formula; symmetry; system; theory; remark; result
ordered In0.25Al0.75P; #215; interstitial Mg atom, atomically ordered alloy; hybrid DFT (HSE06); "a lower state may be missing; a further charge may be stable; the guest may have taken a host atom's site; this method missed its lab check"; minimum stable charge state 0.00 e
α-aluminium oxide; -; defect pair of Mg substituting for Al and N substituting for O, charge +2, atom: O with 1 N at 1.50 Å, 2 Al at 1.91 to 2.01 Å and 1 Mg at 2.07 Å, 1.5 Å from the defect; DFT (r2SCAN); -; "net Bader charge on O in the ground state -1.08 e; defect-induced change in the Bader charge on oxygen 0.59 e"
an extra Rh atom in amorphous Ta2O5; -; mean over cells' lowest sites; DD-PBE0 on r²SCAN geometries; "not checked against measurements; a learned potential made the glass"; "(+3/+2) triple donor level above the valence band 2.70 eV; (+2/+1) double donor level above the valence band 3.11 eV; (+1/−1) transition level above the valence band 3.87 eV"
interstitial F at the coincident interface between θ-phase CuAl2(001) with Al termination and WC-prototype TaN(0001) with N termination; -; 1 solute per 1.08 nm², 3:15 surface unit cell match, twist angle 15°, TaN strain 0.1% and -3.7%; DFT (r2SCAN); "this method missed its lab check; an idealized interface, with no sites tried inside the TaN; it's nearly two separate defects in one place; the fracture surfaces are metastable; the host has moments that may be an artifact; the conductor would break within itself first"; "solute-induced change in the work of separation per solute atom in the Rice-Wang model, solute on the CuAl2 side after fracture (negative = embrittling) -0.71 eV; shift in the work of separation per unit interface area due to segregation, for cleavage leaving the solute on CuAl2 -0.11 J m⁻²"